Calculated properties

According to OFR2, BaCu2P2 [P4/nmm] has an electronic density of states near the Fermi level (within about 0.2 eV) of 0.401 states/eV per atom.
At the AM05 level, TiVW [P4/nmm, No. 129] shows an electronic density of states near the Fermi level (within about 0.2 eV) of 1.445 states/eV per atom.
At the HSE06 level, TaNbGe [Fmmm] shows an electronic density of states near the Fermi level (within about 0.2 eV) of 0.473 states/eV per atom.
At the r²SCAN+SOC level, RuIr<sub>5</sub> [Cmmm, No. 65] (biaxially strained by +2% in the (001) plane) shows an electronic density of states near the Fermi level (within about 0.2 eV) of 0.889 states/eV per atom.
At the BEEF-vdW level, TaMn<sub>4</sub>Ru [F-43m, No. 216] (biaxially strained by -1% in the (111) plane) shows an electronic density of states near the Fermi level (within about 0.2 eV) of 1.030 states/eV per atom, a strain energy of 3.965 meV per atom and a mean in-plane stress (negative in compression) of -4.977 GPa.
According to WC, CdSnTe<sub>2</sub> [R-3m, No. 166] (constrained to the MgSnTe<sub>2</sub> lattice) has an electronic density of states near the Fermi level (within about 0.2 eV) of 0.291 states/eV per atom and a mean Fermi velocity ⟨v<sub>F</sub>⟩ of 6.451 10⁵ m/s.
According to LDA, MoVS2Se2 [P3m1] (at 1 GPa) has an electronic density of states near the Fermi level (within about 0.2 eV) of 0.448 states/eV per atom, a spin polarization near the Fermi level of -19.54 % and a max. atomic spin moment m<sub>s</sub> of 0.507 Bohr magnetons.
According to LDA, LaAuAl<sub>6</sub> [P4/mmm, No. 123] has an electronic density of states near the Fermi level (within about 0.2 eV) of 0.291 states/eV per atom.
At the PBEsol level, TiNi<sub>2</sub>Si [P6<sub>3</sub>/mmc, No. 194] shows an electronic density of states near the Fermi level (within about 0.2 eV) of 0.661 states/eV per atom, a modulus of rigidity (Hill average) of 103.5 GPa, a Young's modulus E in the Hill approximation of 265.0 GPa, an elastic constant C<sub>11</sub> of 367.8 GPa, an elastic constant C<sub>12</sub> of 152.2 GPa and an elastic constant C<sub>13</sub> of 107.0 GPa.
At the r²SCAN+rVV10 level, VSi [Pnma] shows an electronic density of states near the Fermi level (within about 0.2 eV) of 0.754 states/eV per atom.
At the BEEF-vdW level, BaCuSn3 [I4mm] (+1% biaxial strain in the (100) plane) shows an electronic density of states near the Fermi level (within about 0.2 eV) of 0.302 states/eV per atom, a strain energy of 0.873 meV per atom and a mean in-plane stress (negative in compression) of 0.491 GPa.
According to PBEsol, PtZn<sub>3</sub> [Pmm2, No. 25] has an electronic density of states near the Fermi level (within about 0.2 eV) of 0.308 states/eV per atom, a mean Fermi velocity ⟨v<sub>F</sub>⟩ of 8.824 10⁵ m/s, a modulus of rigidity (Hill average) of 51.92 GPa, a Young's modulus E in the Hill approximation of 139.5 GPa, an intraband plasma frequency ω<sub>p</sub> (isotropic average) of 7.235 eV and a direction-averaged ρλ of 9.522 10⁻¹⁶ Ω m².
According to PBEsol+SOC, MnCo<sub>4</sub>Ga<sub>3</sub> [R-3m, No. 166] (biaxially strained by -3.6% in the (0001) plane) has an electronic density of states near the Fermi level (within about 0.2 eV) of 0.519 states/eV per atom, a max. atomic spin moment m<sub>s</sub> of 2.868 Bohr magnetons and a largest magnitude of the atomic orbital moment μ<sub>L</sub> of 0.017 Bohr magnetons.
According to OFR2, RbMoSeO<sub>6</sub> [P312, No. 149] (uniaxial [11-20] strain of +2%) has an electronic density of states near the Fermi level (within about 0.2 eV) of 0.193 states/eV per atom, a strain energy of 1.358 meV per atom and an axial stress under uniaxial loading (tensile positive) of 2.063 GPa.
At the PBEsol level, TaNbMoNi [F-43m, No. 216] shows an electronic density of states near the Fermi level (within about 0.2 eV) of 1.133 states/eV per atom, a mean Fermi velocity ⟨v<sub>F</sub>⟩ of 3.135 10⁵ m/s, a modulus of rigidity (Hill average) of 67.07 GPa, a Young's modulus E in the Hill approximation of 182.9 GPa, an elastic constant C<sub>11</sub> of 284.6 GPa and an elastic constant C<sub>12</sub> of 192.9 GPa.
At the r²SCAN level, LaOsSi3 [I4mm] shows an electronic density of states near the Fermi level (within about 0.2 eV) of 0.352 states/eV per atom.